First-principles data

When RbGeO in I4/mmm (at 3 GPa) is calculated with vdW-DF2, the DOS near E$_F$ (about ±0.2 eV) is 0.227 states/eV per atom.
When C40 tantalum digermanide is calculated with r²SCAN, the DOS near E$_F$ (about ±0.2 eV) is 0.347 states/eV per atom.
When tetragonal intermetallic W$_3$MoCu$_2$Co$_{10}$ in P4/mmm (at 7.5 GPa) is calculated with r²SCAN, the V/N is 11 Å³/atom.
We ran GGA-PBEsol on FePtCuNi2 in Cm (R3m order with 40% unlike pairs) and found that its V/N is 12 Å³/atom.
We ran EAM (force field) on tetragonal intermetallic FePt$_3$Pd$_{12}$ in P4/mmm and found that its Hill-averaged shear modulus G$_H$ is 60.08 GPa, its modulus of elasticity (Hill average) is 165.2 GPa, its elastic stiffness coefficient c$_{11}$ is 269.9 GPa, its elastic stiffness coefficient c$_{12}$ is 196.2 GPa, its elastic stiffness coefficient c$_{13}$ is 195.4 GPa and its elastic stiffness coefficient c$_{33}$ is 264.0 GPa.
We ran r²SCAN on monoclinic ordered CaS$_{0.8}$Se$_{0.2}$ in C2/m (+2.25% shear strain between [001] and [010]) and found that its hole conductivity effective mass (directional harmonic mean) is 0.553 mₑ, its ΔE vs. the undeformed cell is 1.802 meV per atom and its shear stress τ is 1.080 GPa.
When KBaMo6Te6 in P-6 is calculated with GGA-PBEsol, the V/N is 25 Å³/atom.
When monoclinic Cd$_3$Mg$_3$S$_2$Te$_4$ in Pm is calculated with GGA-PBEsol, the m$_e$* is 0.15 mₑ.
When triclinic C$_9$H$_5$N in P$\bar{1}$ (+3% biaxial strain in the (010) plane) is calculated with rVV10 (remark: doubtful: the cell may not be fully relaxed), the hole conductivity effective mass (directional harmonic mean) is 3.071 mₑ.
When orthorhombic lanthanum titanium trioxide (+4.5% shear strain between [010] and [001]) is calculated with r²SCAN, the DOS near E$_F$ (about ±0.4 eV) is 0.473 states/eV per atom, the ΔE vs. the undeformed cell is 5.768 meV per atom and the shear stress τ is 3.393 GPa.
When rhombohedral ordered InP$_{0.2}$As$_{0.8}$ in R$\bar{3}$m is calculated with PET-OMAD-S (machine-learned potential), the lowest zone-center optical phonon frequency (negative if imaginary) is 47.68 cm-1.
When trigonal Hg$_2$ZnSeTe$_2$ in P3m1 is calculated with GGA-PBEsol, the bulk modulus B is 46 GPa.